According to PBE, Pt (biaxially strained by +1.2% in the (111) plane) has an electronic DOS g(E<sub>F</sub>) of 1.822 states/eV per atom and a mean carrier speed at the Fermi energy of 4.305 10⁵ m/s.
According to LDA, InS (space group #194) (starting from the NiAs-type structure) has an electronic DOS g(E<sub>F</sub>) of 0.314 states/eV per atom and a mean carrier speed at the Fermi energy of 7.421 10⁵ m/s.
According to PBE, Sc2Zn2CP2 (space group P-6m2) (-1.2% biaxial strain in the (0001) plane) has an electronic DOS g(E<sub>F</sub>) of 0.193 states/eV per atom, a ΔE vs. the undeformed cell of 3.652 meV atom⁻¹ and a direction-averaged in-plane stress σ<sub>ip</sub> (positive for tension) of -2.858 GPa.
At the LDA level, NbReS<sub>2</sub>Se<sub>2</sub> (space group #187) (under 6 GPa) (remark: doubtful) shows an electronic DOS g(E<sub>F</sub>) of 0.568 states/eV per atom.